First-principles data

RuAl (space group Pm-3m), step along [1-10] on the (110) surface, unreconstructed, one layer high, from the vicinal (2 2 -1) surface with terraces 6.0 Å wide, lowest-energy edge termination in PBEsol at midway chemical potentials, whose least coordinated atom is Al with 7 neighbours, with 0.5 more Al atoms per period than the crystal and its terraces would have, for the Ru atom with 9 neighbours within 3.09 Å / GGA-PBEsol / outward relaxation perpendicular to the vicinal surface relative to the bulk-terminated position -0.05 Å / average relative bond-length change Δd/d_bulk -0.9 % / centre of gravity of the occupied d states referenced to the Fermi energy -1.84 eV
hydrogenated amorphous silicon-carbon alloy (a-SiC:H) with 42 at.% H (model composition Si40C44H60), reaction Si-H + HF → Si-F + H2 of one molecule with one Si-H bond, min. found across such bonds / r²SCAN on r²SCAN+rVV10 geometries (remark: the same calculation in r2SCAN+rVV10 missed its lab check on reaction energies; the glass is a bond-switching model) / reaction energy ΔE (from the isolated molecule and bare glass, byproduct released as gas, negative if favorable) -1.52 eV
hydroxylated monoclinic HfO2(-111), with 2.3 terminal OH and 2.3 bridging OH per nm², Cl atom (bonded to Hf of the surface) of reacted SOCl2 (split into ClOS (on Hf and O) and Cl (on Hf)), coverage 0.76 per nm² / HSE06 ΔSCF on r²SCAN+rVV10 geometries (remark: its lab check passed, but had no case like this; other products may be lower) / chlorine 2p3/2 ionisation energy referred to the adsorbate-free surface's vacuum level after calibration against a single measured line 203.20 eV
ZrO2 in the polar orthorhombic Pca2_1 phase, (111) orientation, +3% biaxial strain, uniform P reversal, SA pathway (O across the cation planes) via Pbcm / GGA-PBEsol (remark: not checked against measurements) / ferroelectric switching energy barrier 164.8 meV per formula unit / spontaneous polarization P_s (half the switched charge along c) 74.3 μC/cm2